{"formula": "H-terminated Si(111) (one H per surface Si atom)", "case": "reaction Si-H* + GaMe3 → Si-GaMe2* + CH4 (ligand exchange on a hydrogen-ended surface), 1.15 nm² surface cell", "xc": "r2SCAN+rVV10", "remark": "its k-points omit Γ, so the gap may be too wide", "highest occupied level of the slab relative to the vacuum level before the reaction [eV]": -5.05, "slab LUMO energy relative to vacuum before the reaction step [eV]": -3.62, "energy of the slab's highest occupied state with respect to vacuum after reaction and desorption of any gaseous byproduct [eV]": -4.81}
{"formula": "α-cristobalite SiO2(101) with 4.9 single silanols per nm²", "case": "etch step (*O)SiF3 + HF(g) → *OH + SiF4(g) (HF breaking the last Si-O back bond), 1.63 nm² cell", "xc": "r2SCAN+rVV10", "highest occupied level of the slab relative to the vacuum level before reaction [eV]": -8.28, "lowest unoccupied level of the slab relative to the vacuum level before reaction [eV]": -1.60, "change in outward dipole moment per cell from the initial surface to the transition state [e Å]": -0.26}